DFT results

crystal & symmetry & measured & method & remark & bulk modulus B [GPa] \\
\hline
orthorhombic Fe2Pd3Co & Amm2 & - & PET-OMat-S (machine-learned potential) & - & 142 \\
Fe5Ni3 & C222 & - & SevenNet-0 (machine-learned potential) & - & 127 \\
trigonal Se & - & bulk modulus = 9.1 GPa (hexagonal, 298 K) & LDA & doubtful: it relaxed to a cell whose proportions differ from the given one's by over 8% & 39 \\
wurtzite ZnO & P6_3mc & bulk modulus = 143 GPa (hexagonal, polycrystal, 293 K) & PBE+D3(BJ) & doubtful & 137 \\
cubic CoYS3 & Pm-3m & - & PET-OMat-S (machine-learned potential) & - & 90 \\
trigonal InCu2ScO4 & P-3m1 & - & MACE-MPA-0 (machine-learned potential) & - & 123 \\
trigonal ordered In0.5Al0.5Bi & P3m1 & - & GGA-PBE & - & 34 \\
tetragonal VSrP2 & I4/mmm & - & GGA-PBEsol & - & 84 \\